Computed values

Within r²SCAN+rVV10, BaGe2O5 [Cmce] is found to have a lattice contribution to the thermal conductivity along a at 300 K (Boltzmann transport, r2SCAN functional) of 7.61 W/m-K, a BTE-calculated b-direction phonon thermal conductivity κph at 300 K in r2SCAN of 6.18 W/m-K, a κph ∥ c (300 K, BTE, r2SCAN) of 2.85 W/m-K, a phonon mean-free-path at a normalised accumulated thermal conductivity of 0.5 at 300 K (Peierls–Boltzmann equation, r²SCAN) of 47.1 nm, an isotope-pure κph at T = 300 K, averaged over directions (BTE, r2SCAN) of 5.60 W/m-K and a relative weight of four-phonon processes in the scattering of heat-conducting phonons at 300 K (r2SCAN Boltzmann transport) of 4.0 %.